First-principles data

Zr3Ti2VNi2 (space group C2) by PBEsol → calculated VBM–CBM gap 0.0 eV